Simulation summary

Q: What does MACE-MPA-0+D3(BJ) (machine-learned potential) give for the (100) surface of Sr2HfZrO6 in I4/m (11.5 Å film)?
A: The surface energy σ is 1.42 J/m^2.

Q: What does EAM (force field) give for the (0001) surface of dhcp Al in P63/mmc (7.1 Å film)?
A: The surface energy σ is 0.91 J/m^2.
Experimentally, Al (fcc, Fm-3m) has a mean surface energy of 1.14 J/m².

Task: estimate the PET-OMAD-S (machine-learned potential) result for the (11-20) surface of alpha-NaFeO2-type KBiS2 (6.2 Å film).
Answer: surface energy σ 0.59 J/m^2

Task: estimate the PBE+D3(BJ) result for the (100) surface of Si2CGe in P-4m2 (8.7 Å film) (remark: doubtful: it includes the strain energy of another functional's geometry).
Answer: surface energy σ 1.11 J/m^2

Q: What does SCAN give for the (001) surface of Sn4Ge3 in C2/m (12.1 Å film) (remark: doubtful: it includes the strain energy of another functional's geometry)?
A: The surface energy σ is 0.31 J/m^2.

Q: What does MACE-MPA-0 (machine-learned potential) give for the (010) surface of CuTe2Br in P21/c (4.8 Å film)?
A: The surface energy σ is 0.15 J/m^2.

Task: estimate the PET-OMat-S (machine-learned potential) result for the (11-20) surface of MgSiN2 in R3m (6.2 Å film).
Answer: surface energy σ 1.04 J/m^2

Task: estimate the r²SCAN result for the (001) surface of Cs3HF2 in Immm (6.4 Å film).
Answer: surface energy σ 0.33 J/m^2

Q: What does EAM (force field) give for the (010) surface of CoFe in Cmme (6.0 Å film)?
A: The surface energy σ is 1.76 J/m^2.

Task: estimate the PBE result for the (110) surface of Ru2GeSi in P4/mmm (4.2 Å film) (remark: doubtful: it includes the strain energy of another functional's geometry).
Answer: surface energy σ 1.56 J/m^2

Q: What does PBE give for the (11-20) surface of W6Mo in R-3 (6.0 Å film)?
A: The surface energy σ is 3.62 J/m^2.

Task: estimate the PBE result for the (010) surface of BiSb in P21/m (11.2 Å film).
Answer: surface energy σ 0.37 J/m^2

Task: estimate the PET-OMAD-S (machine-learned potential) result for the (100) surface of WMoSi4 in C2/m (11.7 Å film).
Answer: surface energy σ 2.43 J/m^2

Task: estimate the SevenNet-l3i5 (machine-learned potential) result for the (010) surface of ZrGa2-type TiAl2 (18.2 Å film).
Answer: surface energy σ 1.45 J/m^2

Q: What does PET-OMat-S (machine-learned potential) give for the (100) surface of InBi in P4/nmm (14.9 Å film)?
A: The surface energy σ is 0.28 J/m^2.

Task: estimate the PBE result for the (11-20) surface of VNbCN in P3m1 (8.7 Å film) (remark: doubtful: it includes the strain energy of another functional's geometry).
Answer: surface energy σ 2.74 J/m^2

Task: estimate the rSCAN result for the (11-20) surface of 2H-GaP (3.8 Å film) (remark: doubtful: it includes the strain energy of another functional's geometry).
Answer: surface energy σ 0.67 J/m^2
In the lab, GaP (F-43m) shows a surface energy of 1.5 J/m² (single crystal, (110) face, indentation bend fracture).

Q: What does PBEsol give for the (010) surface of TiGeSi in Fdd2 (4.3 Å film)?
A: The surface energy σ is 1.78 J/m^2.

Q: What does PW91 give for the (110) surface of ZrCu2Cd in Fm-3m (9.1 Å film) (remark: doubtful: it includes the strain energy of another functional's geometry)?
A: The surface energy σ is 1.60 J/m^2.

Q: What does PBEsol give for the (100) surface of AlB2N2P in Imm2 (6.7 Å film)?
A: The surface energy σ is 0.88 J/m^2.

Task: estimate the PET-OMat-S (machine-learned potential) result for the (11-20) surface of GaAlNAs in P3m1 (5.3 Å film).
Answer: surface energy σ 0.30 J/m^2

Task: estimate the MACE-MPA-0 (machine-learned potential) result for the (111) surface of LuIn3 in Pm-3m (10.3 Å film).
Answer: surface energy σ 0.62 J/m^2

Task: estimate the PBE result for the (100) surface of InGaSeTe in C2 (4.2 Å film).
Answer: surface energy σ 0.12 J/m^2

Task: estimate the PET-OMat-S (machine-learned potential) result for the (010) surface of ZrTiNiSi3 in Amm2 (3.7 Å film).
Answer: surface energy σ 1.50 J/m^2